- orthorhombic Ir1 Si2 Ti1 in Pmc21, no. 26: PET-OMat-S (machine-learned potential) heat of formation -0.5 eV atom⁻¹
- orthorhombic In2 S1 Se1 in Pmn21, no. 31: PBE heat of formation -0.5 eV atom⁻¹
- WSSe in R3m: PBE+D3(BJ) heat of formation -0.7 eV atom⁻¹
- La2TaSbO8 in Cm: SevenNet-0 (machine-learned potential) heat of formation -2.8 eV atom⁻¹
- monoclinic As6 Ga1 In5 in Cm, no. 8: PET-OMat-S+D3(BJ) (machine-learned potential) heat of formation -0.2 eV atom⁻¹
- wurtzite CdTe in P63mc: PBEsol heat of formation -0.4 eV atom⁻¹ [measured: CdTe (F-43m): formation enthalpy -24.3 kcal/mol (298 K)]
- rhombohedral Fe2 Ni3 in R-3m, no. 166: PBE heat of formation 0.0 eV atom⁻¹
- TlIn3S4 in I-42m: optB86b-vdW heat of formation -0.4 eV atom⁻¹
- tetragonal Li1 Sc1 in P4/nmm, no. 129: PBEsol heat of formation 0.1 eV atom⁻¹
- orthorhombic Al1 In3 P4 in Amm2, no. 38: PW91 (remark: doubtful: it includes the strain energy of another functional's geometry) heat of formation -0.3 eV atom⁻¹
- orthorhombic Ga1 In4 Sb5 in Imm2, no. 44: PBE+D4 heat of formation -0.1 eV atom⁻¹
- trigonal Br1 Y1 in P-3m1, no. 164: LDA (remark: doubtful: it includes the strain energy of another functional's geometry) heat of formation -1.4 eV atom⁻¹